| formula | case | theory | remark | normal stress along the film's 5.16 Å in-plane cell edge for bulk material under identical strain (compression negative) [GPa] | in-plane stress perpendicular to the 5.16 Å cell edge in the bulk crystal at the same strain (tensile positive) [GPa] | absolute in-plane shear stress of the equally strained bulk along the 5.16 Å lattice vector [GPa] |
|---|---|---|---|---|---|---|
| t-ZrO<sub>2</sub> (112) slab in vacuum (P42/nmc, 8 cation layers) | indexed with a = 3.6 Å, b = 3.6 Å, c = 5.2 Å, clean slab biaxially strained by +1.5% | r²SCAN+rVV10 | not checked against measurements | 6.50 | 1.47 | 0.05 |